Simulation summary

SG4 gives the BiHgAs(11-20) surface (R3m) (4.0 Å thick film) (remark: doubtful) a density of states within about 0.2 eV of the Fermi level of 0.519 states/eV per atom.

r²SCAN+D3(BJ)-ATM predicts that neutral lithium at an interstitial site in GaCuSiSe4 (I-4) (35 atoms per supercell, pure elements as reference) has a formation energy of -0.13 eV.